DFT (r2SCAN) gives LiCo₆Ge₆ in P6/mmm, hexagonal a main component Vzz of the EFG tensor at Li of -0.02 ×10²¹ V/m², a main component Vzz of the EFG tensor at Co of 3.14 ×10²¹ V/m², a η of the EFG at Co of 0.36, an absolute value of eQV_zz/h at the cobalt nucleus of 31.9 MHz and a highest Co NQR frequency of 6.74 MHz.
DFT (r2SCAN) predicts that LaPtAlSi₂ in I4mm, tetragonal has a main component Vzz of the EFG tensor at La of 3.54 ×10²¹ V/m², a η of the EFG at La of 0.00, an absolute value of eQV_zz/h at the lanthanum nucleus of 17.6 MHz, a highest La NQR frequency of 3.78 MHz, a main component Vzz of the EFG tensor at Al of -2.27 ×10²¹ V/m² and a η of the EFG at Al of 0.00.
DFT (r2SCAN) gives Zr₃Ag₂ in I4/mmm, tetragonal a main component Vzz of the EFG tensor at Ag of -5.26 ×10²¹ V/m² and a η of the EFG at Ag of 0.02.
DFT (r2SCAN) predicts that Hf3Ni4As4 in I-42m has a main component Vzz of the EFG tensor at Ni of -2.31 ×10²¹ V/m², a η of the EFG at Ni of 0.39, an absolute value of eQV_zz/h at the nickel nucleus of 9.04 MHz and a highest Ni NQR frequency of 4.63 MHz.
r²SCAN+rVV10 gives K₄Ce₃InSe₈ in R-3m, rhombohedral a main component Vzz of the EFG tensor at In of -0.17 ×10²¹ V/m², a η of the EFG at In of 0.00, an absolute value of eQV_zz/h at the indium nucleus of 3.26 MHz and a highest In NQR frequency of 0.543 MHz.
DFT (r2SCAN) gives WAlGe in I4mm a main component Vzz of the EFG tensor at W of -4.64 ×10²¹ V/m², a η of the EFG at W of 0.00, a main component Vzz of the EFG tensor at Al of -1.63 ×10²¹ V/m², a η of the EFG at Al of 0.00, an absolute value of eQV_zz/h at the aluminum nucleus of 5.76 MHz and a highest Al NQR frequency of 1.73 MHz.
r²SCAN+rVV10 predicts that KScSe₂ in R-3m, rhombohedral has a main component Vzz of the EFG tensor at K of -2.05 ×10²¹ V/m², a η of the EFG at K of 0.00, an absolute value of eQV_zz/h at the potassium nucleus of 2.99 MHz, a highest K NQR frequency of 1.50 MHz, a main component Vzz of the EFG tensor at Sc of 0.20 ×10²¹ V/m² and a η of the EFG at Sc of 0.00.
DFT (r2SCAN) predicts that IrO₃ in P6₃22, hexagonal has a main component Vzz of the EFG tensor at O of 7.40 ×10²¹ V/m², a η of the EFG at O of 0.04, an absolute value of eQV_zz/h at the oxygen nucleus of 4.58 MHz and a highest O NQR frequency of 1.37 MHz.
r²SCAN+rVV10 predicts that BiTiS₃ in Pnma, orthorhombic has a main component Vzz of the EFG tensor at Bi of -29.5 ×10²¹ V/m², a η of the EFG at Bi of 0.73, an absolute value of eQV_zz/h at the bismuth nucleus of 301 MHz, a highest Bi NQR frequency of 47.9 MHz, a main component Vzz of the EFG tensor at Ti of -4.57 ×10²¹ V/m² and a η of the EFG at Ti of 0.11.
DFT (r2SCAN) gives YHf2Ga2 in P4/mbm a main component Vzz of the EFG tensor at Y of 7.33 ×10²¹ V/m², a η of the EFG at Y of 0.00, a main component Vzz of the EFG tensor at Hf of -22.1 ×10²¹ V/m², a η of the EFG at Hf of 0.71, an absolute value of eQV_zz/h at the hafnium nucleus of 1798 MHz and a highest Hf NQR frequency of 364 MHz.
r²SCAN+rVV10 gives Na₂PbInCl₅ in Cmc2₁, orthorhombic a main component Vzz of the EFG tensor at Pb of -3.77 ×10²¹ V/m², a η of the EFG at Pb of 0.17, a main component Vzz of the EFG tensor at In of -4.86 ×10²¹ V/m², a η of the EFG at In of 0.94, an absolute value of eQV_zz/h at the indium nucleus of 90.8 MHz and a highest In NQR frequency of 14.0 MHz.
r²SCAN+U+rVV10 predicts that Cs5CrCl8 in Cmmm has a main component Vzz of the EFG tensor at Cr of 1.13 ×10²¹ V/m², a η of the EFG at Cr of 0.03, an absolute value of eQV_zz/h at the chromium nucleus of 4.11 MHz and a highest Cr NQR frequency of 2.06 MHz.
r²SCAN+rVV10 gives BiSnBS₄ in P2₁, monoclinic a main component Vzz of the EFG tensor at Bi of -29.9 ×10²¹ V/m², a η of the EFG at Bi of 0.47, an absolute value of eQV_zz/h at the bismuth nucleus of 305 MHz, a highest Bi NQR frequency of 50.0 MHz, a main component Vzz of the EFG tensor at Sn of -12.6 ×10²¹ V/m² and a η of the EFG at Sn of 0.22.
r²SCAN+rVV10 gives CsKSiTeSe2 in P-1 a main component Vzz of the EFG tensor at Cs of 3.52 ×10²¹ V/m², a η of the EFG at Cs of 0.91, an absolute value of eQV_zz/h at the cesium nucleus of 0.292 MHz, a highest Cs NQR frequency of 0.057 MHz, a main component Vzz of the EFG tensor at K of -1.11 ×10²¹ V/m² and a η of the EFG at K of 0.13.
DFT (r2SCAN) predicts that Ti2AuC in R-3m has a main component Vzz of the EFG tensor at Ti of 1.72 ×10²¹ V/m², a η of the EFG at Ti of 0.00, an absolute value of eQV_zz/h at the titanium nucleus of 10.3 MHz, a highest Ti NQR frequency of 2.20 MHz, a main component Vzz of the EFG tensor at C of 0.08 ×10²¹ V/m² and a η of the EFG at C of 0.00.
DFT (r2SCAN) predicts that YAuZn11 in C2/m has a main component Vzz of the EFG tensor at Y of -1.25 ×10²¹ V/m² and a η of the EFG at Y of 0.50.
r²SCAN+rVV10 gives (C6H10O4N2)Cl2 in P-1 a main component Vzz of the EFG tensor at N of 2.54 ×10²¹ V/m², a η of the EFG at N of 0.10, an absolute value of eQV_zz/h at the nitrogen nucleus of 1.26 MHz, a highest N NQR frequency of 0.974 MHz, a main component Vzz of the EFG tensor at Cl of 2.27 ×10²¹ V/m² and a η of the EFG at Cl of 0.76.
DFT (r2SCAN) gives RbMn₄S₈ in R-3m, rhombohedral a main component Vzz of the EFG tensor at Rb of -5.49 ×10²¹ V/m², a η of the EFG at Rb of 0.00, an absolute value of eQV_zz/h at the rubidium nucleus of 17.7 MHz and a highest Rb NQR frequency of 8.86 MHz.
DFT (r2SCAN) gives Ba₂ScO₄ in I4/mmm, tetragonal a main component Vzz of the EFG tensor at Ba of -5.09 ×10²¹ V/m², a η of the EFG at Ba of 0.00, an absolute value of eQV_zz/h at the barium nucleus of 29.0 MHz, a highest Ba NQR frequency of 14.5 MHz, a main component Vzz of the EFG tensor at Sc of 1.00 ×10²¹ V/m² and a η of the EFG at Sc of 0.00.
DFT (r2SCAN) gives L10 martensite Ni₂FeGa a main component Vzz of the EFG tensor at Ga of 1.11 ×10²¹ V/m², a η of the EFG at Ga of 0.00, an absolute value of eQV_zz/h at the gallium nucleus of 4.60 MHz and a highest Ga NQR frequency of 2.30 MHz.
r²SCAN+U gives CeAgP₄O₁₂ in P2₁/c, monoclinic a main component Vzz of the EFG tensor at Ag of 4.13 ×10²¹ V/m² and a η of the EFG at Ag of 0.32.
r²SCAN+rVV10 predicts that TlAg₃TiSe₄ in P-43m, cubic has a main component Vzz of the EFG tensor at Tl of 0.00 ×10²¹ V/m², a main component Vzz of the EFG tensor at Ag of -3.74 ×10²¹ V/m², a η of the EFG at Ag of 0.00, a main component Vzz of the EFG tensor at Ti of 0.00 ×10²¹ V/m², a main component Vzz of the EFG tensor at Se of -4.25 ×10²¹ V/m² and a η of the EFG at Se of 0.00.
r²SCAN+rVV10 gives Ca3SbP in Pmma a main component Vzz of the EFG tensor at Sb of 9.05 ×10²¹ V/m², a η of the EFG at Sb of 0.92, an absolute value of eQV_zz/h at the antimony nucleus of 119 MHz, a highest Sb NQR frequency of 31.8 MHz, a main component Vzz of the EFG tensor at P of -3.70 ×10²¹ V/m² and a η of the EFG at P of 0.76.
DFT (r2SCAN) predicts that BaMg₂ZnGe in I4mm, tetragonal has a main component Vzz of the EFG tensor at Ba of 8.25 ×10²¹ V/m², a η of the EFG at Ba of 0.00, an absolute value of eQV_zz/h at the barium nucleus of 47.1 MHz, a highest Ba NQR frequency of 23.5 MHz, a main component Vzz of the EFG tensor at Mg of 0.90 ×10²¹ V/m² and a η of the EFG at Mg of 0.32.
r²SCAN+rVV10 predicts that Fr₂SnAs₂ in Ibam, orthorhombic has a main component Vzz of the EFG tensor at Fr of 16.0 ×10²¹ V/m², a η of the EFG at Fr of 0.84, a main component Vzz of the EFG tensor at Sn of -0.89 ×10²¹ V/m², a η of the EFG at Sn of 0.31, a main component Vzz of the EFG tensor at As of -20.8 ×10²¹ V/m² and a η of the EFG at As of 0.58.
r²SCAN+U predicts that K₃LiPu₂O₉ in P-3m1, trigonal has a main component Vzz of the EFG tensor at Li of 0.00 ×10²¹ V/m².
r²SCAN+rVV10 predicts that Am₄OBr₆ in P6₃mc, hexagonal has a main component Vzz of the EFG tensor at O of 0.64 ×10²¹ V/m², a η of the EFG at O of 0.00, an absolute value of eQV_zz/h at the oxygen nucleus of 0.395 MHz and a highest O NQR frequency of 0.119 MHz.
DFT (r2SCAN) gives Hf2TiZnN in P4/mmm a main component Vzz of the EFG tensor at N of -1.66 ×10²¹ V/m², a η of the EFG at N of 0.00, an absolute value of eQV_zz/h at the nitrogen nucleus of 0.822 MHz and a highest N NQR frequency of 0.617 MHz.
DFT (r2SCAN) predicts that Mn2Fe21B6 in Fm-3m has a main component Vzz of the EFG tensor at Mn of 0.00 ×10²¹ V/m², a main component Vzz of the EFG tensor at B of 0.46 ×10²¹ V/m², a η of the EFG at B of 0.00, an absolute value of eQV_zz/h at the boron nucleus of 0.449 MHz and a highest B NQR frequency of 0.225 MHz.
DFT (r2SCAN) gives SrPtUO₆ in P-31c, trigonal a main component Vzz of the EFG tensor at Sr of -5.82 ×10²¹ V/m², a η of the EFG at Sr of 0.00, an absolute value of eQV_zz/h at the strontium nucleus of 42.9 MHz, a highest Sr NQR frequency of 7.16 MHz, a main component Vzz of the EFG tensor at U of 30.0 ×10²¹ V/m² and a η of the EFG at U of 0.00.
DFT (r2SCAN) gives Co₅Ga₂As in Pbam, orthorhombic a main component Vzz of the EFG tensor at Ga of 4.67 ×10²¹ V/m², a η of the EFG at Ga of 0.10, an absolute value of eQV_zz/h at the gallium nucleus of 19.3 MHz, a highest Ga NQR frequency of 9.66 MHz, a main component Vzz of the EFG tensor at As of 10.4 ×10²¹ V/m² and a η of the EFG at As of 0.46.
r²SCAN+rVV10 gives C₄H₅NO₃ in P2₁2₁2₁, orthorhombic a main component Vzz of the EFG tensor at N of 9.30 ×10²¹ V/m², a η of the EFG at N of 0.89, an absolute value of eQV_zz/h at the nitrogen nucleus of 4.60 MHz and a highest N NQR frequency of 4.47 MHz.